Computed values

r²SCAN gives Cu4TiTe4 (P-43m) (temperature: 300) a r2SCAN Boltzmann-transport lattice thermal conductivity κ_l along the best-conducting direction at 300 K of 5.03 W m⁻¹ K⁻¹, a r2SCAN-BTE orientationally averaged lattice thermal conductivity at 300 K in the isotopically pure limit of 5.07 W m⁻¹ K⁻¹, a four-phonon scattering fraction for heat-carrying modes at 300 K from the Boltzmann transport equation with r2SCAN of 12.1 %, a cutoff MFP giving half of the total lattice thermal conductivity at 300 K by the BTE with the r2SCAN meta-GGA of 137.9 nm, an aa component of the lattice thermal conductivity tensor at 300 K (BTE with r2SCAN force constants) of 5.03 W m⁻¹ K⁻¹ and a phonon thermal conductivity along b at 300 K from r²SCAN Boltzmann transport calculations of 5.03 W m⁻¹ K⁻¹. r²SCAN predicts that the monoclinic SrSn3Se4 (001) surface (Pm, no. 6) has a surface energy σ of 0.33 J/m2. r²SCAN gives K2NiF4-type K2CoF4 an enthalpy of formation of -2.73 eV/atom. r2SCAN+DMFT at 600 K with a fixed double counting gives hexagonal Mn2Ge (P63/mmc, no. 194) a visible light transmittance of a 10 nm metal film (DMFT) of 25 %, an energy gap of the paramagnetic phase in the DMFT optical-response calculation of 0.0 eV, a ∫σ_DMFT(ω)dω/∫σ_band(ω)dω for ħω below 0.5 eV of 47 %, an α(5000 nm) from DMFT of 22.2 per μm, a DMFT-calculated reflectivity R at λ = 5000 nm of 80 % and a share of incident solar energy absorbed by a flat surface in DMFT of 44.9 %. r2SCAN+rVV10 predicts that the ferroelectric SrBi2Nb2O9 (111) surface has a surface energy σ of 1.07 J/m2. Boltzmann equation in PET-MAD, on a structure that the potential relaxed and DFT didn't predicts that rhombohedral ZnTiO3 (R3c, no. 161) (temperature: 300) has a relative weight of the Wigner coherence term in κ_lat at 300 K (BTE with an ML interatomic potential) of 11.30 %, a 4ph share of the total scattering rate of heat-carrying phonons at 300 K (phonon BTE with an ML potential) of 9.9 %, a Λ_50 at 300 K (phonon BTE, MLIP) of 27.7 nm, a phonon thermal conductivity along a at 300 K from the BTE with MLIP force constants of 5.18 W m⁻¹ K⁻¹, a κ_L along b at 300 K (BTE, MLIP) of 5.18 W m⁻¹ K⁻¹ and a lattice contribution to the c-axis thermal conductivity at 300 K from Boltzmann transport theory with a machine learning potential (MLP) of 5.58 W m⁻¹ K⁻¹. HSEsol predicts that orthorhombic SrCu2GeSe4 (Ama2, no. 40) has a magnetic moment per atom of 0.00 μB/atom. r²SCAN predicts that monoclinic Tb2O3 (remark: 4f moments left out) has a magnetic moment per atom of 0.00 μB/atom. r2SCAN, from the optical spectrum gives rhombohedral Hf3Fe8Ga (R3m, no. 160) (wavelength: 633, thickness: 10) a ħω_p (Drude) of 2.74 eV. r2SCAN+rVV10 gives AlSe (P63/mmc) an aa component of the lattice thermal conductivity tensor at 300 K (BTE with r2SCAN force constants) of 35.13 W m⁻¹ K⁻¹, a phonon thermal conductivity along b at 300 K from r²SCAN Boltzmann transport calculations of 35.13 W m⁻¹ K⁻¹, a c-axis lattice thermal conductivity at 300 K from the Boltzmann transport equation with r2SCAN of 2.00 W m⁻¹ K⁻¹, a cutoff MFP giving half of the total lattice thermal conductivity at 300 K by the BTE with the r2SCAN meta-GGA of 99.8 nm, a r2SCAN-BTE orientationally averaged lattice thermal conductivity at 300 K in the isotopically pure limit of 27.57 W m⁻¹ K⁻¹ and a four-phonon scattering fraction for heat-carrying modes at 300 K from the Boltzmann transport equation with r2SCAN of 10.8 %. HSE gives tetragonal AgCuZnGeTe4 (I-4, no. 82) a theoretical E_g of 1.01 eV. MPB, on r2SCAN with the gap of HSE06 predicts that orthorhombic Ga2AlN3 (Imm2, no. 44) has a minimum center-to-center spacing of two waveguides at a wavelength of 532 nm of 788 nm. r²SCAN gives orthorhombic ZnSiAsP (I212121, no. 24) an ion-clamped dielectric constant (r²SCAN) of 10.15. r2SCAN+U with independent particles and r2SCAN+U's gap, at long wavelengths gives Cu2NiSiO5 (C2/m) a static birefringence Δn (IPA) of 0.089 and a n(0) (IPA) of 2.01. r²SCAN predicts that trigonal Ti3Ni4Al2 (P-3m1, no. 164) has a modulus of elasticity in shear of 57 GPa and a Young's modulus of 154 GPa. HSE gives orthorhombic Ho3O4I (Cmcm, no. 63) (remark: 4f levels left out) a theoretical min. direct gap of 5.59 eV. r2SCAN+rVV10 gives tetragonal LiCeF5 (I41/a, no. 88) a modulus of elasticity in shear of 39 GPa and a Young's modulus of 98 GPa. r²SCAN gives B2 MnRh (remark: the magnetic order is undecided) a magnetic moment per atom of 0.00 μB/atom. r2SCAN+rVV10 predicts that the (0001) surface of MgGa2S4 (P-3m1) has an E_vac − E_VBM of 5.78 eV. Boltzmann equation in PET-MAD, on a structure that the potential relaxed and DFT didn't predicts that cubic TiOS (P213, no. 198) (temperature: 300) has a directionally averaged lattice contribution to the thermal conductivity at 300 K (MLFF + BTE) of 6.59 W m⁻¹ K⁻¹, a largest principal value of the lattice thermal conductivity tensor at 300 K (machine learning interatomic potential, phonon BTE) of 6.59 W m⁻¹ K⁻¹, a min. principal κ_L (300 K, BTE, MLIP) of 6.59 W m⁻¹ K⁻¹, a MLIP-based Boltzmann-transport lattice thermal conductivity anisotropy (highest/lowest direction) at 300 K of 1.00, a mean phonon thermal conductivity κ_ph at 300 K for isotopically pure material (Boltzmann transport, machine-learned force field) of 6.65 W m⁻¹ K⁻¹ and a MLIP-predicted mean relative line width of the phonon modes at 300 K from the Peierls-Boltzmann equation of 1.44 %. r2SCAN+U gives monoclinic NaCaMgFeSi4O12 (C2, no. 5) a maximum on-site magnetic moment of 4.03 Bohr magnetons, a μ_0M_s of 0.00 T and an energy of the lowest non-ferromagnetic order relative to the ferromagnetic state of -4 meV per magnetic atom. r²SCAN predicts that wolframite InTaO4 (P2/c) has an aa component of the lattice thermal conductivity tensor at 300 K (BTE with r2SCAN force constants) of 12.71 W m⁻¹ K⁻¹, a phonon thermal conductivity along b at 300 K from r²SCAN Boltzmann transport calculations of 9.54 W m⁻¹ K⁻¹, a c-axis lattice thermal conductivity at 300 K from the Boltzmann transport equation with r2SCAN of 15.99 W m⁻¹ K⁻¹, a cutoff MFP giving half of the total lattice thermal conductivity at 300 K by the BTE with the r2SCAN meta-GGA of 48.9 nm, a r2SCAN-BTE orientationally averaged lattice thermal conductivity at 300 K in the isotopically pure limit of 12.76 W m⁻¹ K⁻¹ and a four-phonon scattering fraction for heat-carrying modes at 300 K from the Boltzmann transport equation with r2SCAN of 4.0 %. derived from AMSET without the carriers' screening of phonons (r2SCAN's bands fitted to HSE06's, with spin-orbit coupling), and from the phonons' Boltzmann equation (r2SCAN) gives triclinic Cu2GaAlSeS3 (P1, no. 1) a dimensionless figure of merit at 600 K, optimized over hole concentration, with the phonon thermal conductivity scaled from 300 K of 0.234. derived from AMSET without the carriers' screening of phonons (r2SCAN's bands fitted to HSE06's, with spin-orbit coupling), and from the phonons' Boltzmann equation (r2SCAN) gives tetragonal Cd2GeSiP4 (I-4, no. 82) a dimensionless figure of merit at 600 K, optimized over hole concentration, with the phonon thermal conductivity scaled from 300 K of 0.232.